DFT results

formula  symmetry  system  method  result
Cu2MoSe4  P-42m  at 300 K  r2SCAN+rVV10  median group velocity of heat-carrying phonons along the direction of lowest thermal conductivity 1.1 km s⁻¹; median τph (heat carriers, lowest-κ direction) 34 ps
IrAgTeO6  P-31c, No. 163  -  r2SCAN  formation energy relative to the convex hull 22 meV/atom; cohesive energy per atom 4.03 eV atom⁻¹; theoretical density 7.50 g/cc; formation energy with SOC -0.780 eV atom⁻¹
cubic perovskite CaCsF3  -  -  r2SCAN  εs 8.1
Na4TiO4  P-1  at 300 K  r2SCAN  median mean free path of heat carriers 20 nm; median group velocity of heat-carrying phonons 3.2 km s⁻¹; median relaxation time τ of the heat carriers 5.7 ps
SnGeS3  P21/c, No. 14  -  r2SCAN+rVV10  largest phonon frequency in the Brillouin zone 441 cm⁻¹; highest zone-centre LO frequency 438 cm⁻¹; centroid of the phonon DOS 199 cm⁻¹; ΘD from the first moment of the phonon DOS 382 K; maximum phonon gap 65 cm⁻¹; E_ZPE 37.0 meV/atom
ThNCl  P4/nmm, No. 129  at 600 K  r2SCAN  intragranular κ_lat along the a axis (grain size 100 nm) 4.7 W/m-K; phonon thermal conductivity in the b direction inside one 100 nm grain 4.7 W/m-K; intragranular κ_lat along the c axis (grain size 100 nm) 0.74 W/m-K
lanthanum nickel palladium oxide La2NiPdO6  P21/c, No. 14  -  r2SCAN+U  formation energy relative to the convex hull 0.0 meV/atom; theoretical density 7.27 g/cc
CaLa4Te5  I4/mmm  -  r2SCAN  Drude plasma frequency in the a direction 4.3 eV; plasma energy along the c axis 2.7 eV